DFT results

O_i near the a-HfO$_{2}$/a-SiO$_{2}$ interface (within amorphous SiO$_{2}$, 4.0 Å off interface 1, attached to 2 O in charge state q = +2, to 3 Hf in charge state q = -2) was studied in HISS (remark: one site in one model; a metastable level in HSE06; the defect moves or rebonds away from this site; not converged with the cell's size; its depth differs with its charge; the same calculation in HSE06 missed its lab check), where its thermodynamic transition level ε(-1/-2) relative to the valence band maximum of amorphous HfO$_{2}$ equals 1.66 eV.
Within TASK, missing O atom with 2 F atoms added, near the boundary of amorphous HfO$_{2}$ on amorphous Al$_{2}$O$_{3}$ (d$_{int}$ = 0.1 Å (in a-Al$_{2}$O$_{3}$, from interface #1)) (remark: one site in one model; a metastable level in HSE06; includes a wider rearrangement of the stack; involves a charge at which the stack's own anions bond to each other; its depth differs with its charge; the same calculation in HSE06 missed its lab check) is found to have a thermodynamic transition level ε(+2/+1) relative to the valence band maximum of amorphous HfO$_{2}$ of 0.49 eV.